{"formula": "Cu₁₀Mn₃S₈", "sg": "Cc", "case": "temperature: 300", "xc": "Boltzmann equation in r2SCAN", "r2SCAN average phonon linewidth-to-frequency ratio at 300 K [%]": 5.7, "proportion of the phonon thermal conductivity due to interband tunnelling at 300 K in r2SCAN [%]": 30}
{"formula": "Ga₂₀N₂₂O₂Zn₅", "sg": "Imm2", "case": "temperature: 300", "xc": "Boltzmann equation in r2SCAN", "r2SCAN average phonon linewidth-to-frequency ratio at 300 K [%]": 0.3, "fractional contribution of intermode tunnelling to κph at T = 300 K from the phonon Boltzmann equation in r2SCAN [%]": 1.41}
{"formula": "Cs₂LiO₄Ta", "sg": "Cmc2₁", "case": "temperature: 300", "xc": "Boltzmann equation in r2SCAN", "r2SCAN average phonon linewidth-to-frequency ratio at 300 K [%]": 14.2}
{"formula": "ZrCuSiAs-type LaMnAsO", "sg": "P4/nmm", "case": "temperature: 300", "xc": "Boltzmann equation in r2SCAN", "r2SCAN average phonon linewidth-to-frequency ratio at 300 K [%]": 1.1, "fractional contribution of intermode tunnelling to κph at T = 300 K from the phonon Boltzmann equation in r2SCAN [%]": 0.83}
{"formula": "Ag₅NaO₉Si₃", "sg": "P2₁/c", "case": "temperature: 300", "xc": "Boltzmann equation in r2SCAN", "r2SCAN average phonon linewidth-to-frequency ratio at 300 K [%]": 7.7, "proportion of the phonon thermal conductivity due to interband tunnelling at 300 K in r2SCAN [%]": 72}
{"formula": "BaPbMg3F10", "sg": "C2/m", "case": "temperature: 300", "xc": "Boltzmann equation in r2SCAN", "r2SCAN average phonon linewidth-to-frequency ratio at 300 K [%]": 9.0}
{"formula": "CaCo₂N₂Sr", "sg": "Pmmm", "case": "temperature: 300", "xc": "Boltzmann equation in r2SCAN", "r2SCAN average phonon linewidth-to-frequency ratio at 300 K [%]": 0.9, "fractional contribution of intermode tunnelling to κph at T = 300 K from the phonon Boltzmann equation in r2SCAN [%]": 0.68}
{"formula": "PbDyBi3Si3O13", "sg": "P21", "xc": "Boltzmann equation in r2SCAN", "r2SCAN average phonon linewidth-to-frequency ratio at 300 K [%]": 8.2}
{"formula": "Sr2EuNb4O8Te", "sg": "P21/m", "case": "temperature: 300", "xc": "Boltzmann equation in r2SCAN", "r2SCAN average phonon linewidth-to-frequency ratio at 300 K [%]": 0.9, "fractional contribution of intermode tunnelling to κph at T = 300 K from the phonon Boltzmann equation in r2SCAN [%]": 2.95}
{"formula": "Ag₅CrGa₅Mn₄Te₁₅", "sg": "Cm", "case": "temperature: 300", "xc": "Boltzmann equation in r2SCAN", "r2SCAN average phonon linewidth-to-frequency ratio at 300 K [%]": 2.6}
{"formula": "K2SnSi3As6", "sg": "C2/c", "case": "temperature: 300", "xc": "Boltzmann equation in r2SCAN", "r2SCAN average phonon linewidth-to-frequency ratio at 300 K [%]": 9.6}
{"formula": "O₁₇SbTaZr₆", "sg": "Ima2", "case": "temperature: 300", "xc": "Boltzmann equation in r2SCAN", "r2SCAN average phonon linewidth-to-frequency ratio at 300 K [%]": 1.6, "fractional contribution of intermode tunnelling to κph at T = 300 K from the phonon Boltzmann equation in r2SCAN [%]": 14.98}
{"formula": "Hf₃HgNd₃O₁₄Sb", "sg": "P3₁21", "case": "temperature: 300", "xc": "Boltzmann equation in r2SCAN", "r2SCAN average phonon linewidth-to-frequency ratio at 300 K [%]": 3.6, "fractional contribution of intermode tunnelling to κph at T = 300 K from the phonon Boltzmann equation in r2SCAN [%]": 36.00}